DFT results

formula & space group & system & method & computed bandgap energy [eV] \\
\hline
YTiPt6 & No. 123 & +3.38% shear strain between [110] and [001] & HSE03 & 0.00 \\